## Pt3GdSi in P4mm, tetragonal, (001) surface
r²SCAN+rVV10 results
E_surf: 1.78 J m-2

## Nd4SbTe3 in I4/mmm, tetragonal, (100) surface
DFT (r2SCAN) results
E_surf: 0.46 J m-2

## IrNiP in F-43m, cubic, (111) surface, non-spin-polarized
DFT (r2SCAN) results
E_surf: 1.49 J m-2

## Na3MoN3 in Cc, (010) surface
DFT (r2SCAN) results
E_surf: 0.68 J m-2

## Cd5Ag5Sr2 in Cmmm, orthorhombic, (111) surface
DFT (r2SCAN) results
E_surf: 0.77 J m-2

## ZnSc4 in C2/m, monoclinic, (001) surface
DFT (PBEsol) results
E_surf: 1.33 J m-2

## FeMgCaNaSi4O12 in C2, monoclinic, (010) surface
r²SCAN+U results
remark: may be polar
E_surf: 1.33 J m-2

## Hf5Si4 in P41212, (110) surface
DFT (r2SCAN) results
E_surf: 1.97 J m-2

## K2In2Te3 in C2/m, (131) surface
r²SCAN+rVV10 results
E_surf: 0.33 J m-2

## Au2S3 in C2, (110) surface
r²SCAN+rVV10 results
remark: perhaps lowered by a distortion
E_surf: 0.17 J m-2

## Zr2Hf3Sc in P-62m, hexagonal, (10-11) surface
DFT (r2SCAN) results
E_surf: 2.04 J m-2

## LaS2 (lanthanum disulphide) in Pnma, orthorhombic, (101) surface
DFT (r2SCAN) results
E_surf: 0.63 J m-2